Computed values

When the LiTa3O8(110)/silica(001) (P43212) heterointerface is calculated with r2SCAN+rVV10 with HSE06 band edges, the VBO (LiTa3O8 relative to SiO2) is 0.62 eV and the CBO (LiTa3O8 relative to SiO2) is -2.07 eV.
When the cubic cadmium selenide (100)/aluminum antimonide (100) heterointerface, coincidence cell 2 is calculated with r2SCAN+rVV10 with HSE06 band edges, the VBO (CdSe relative to AlSb) is -0.78 eV.